Simulation summary

hafnium zirconium platinum selenide HfZrPtSe<sub>6</sub> (space group Cm) by r2SCAN+rVV10 → bulk elastic modulus 34 GPa
Li<sub>2</sub>Al<sub>2</sub>SeS<sub>3</sub> (space group Amm2), P1 order with 50% unlike pairs by PET-OMAD-S (machine-learned potential) → speed of sound (shear waves, polycrystal) 2.637 km s⁻¹, Debye temperature Θ<sub>D</sub> from the average sound velocity 321.7 K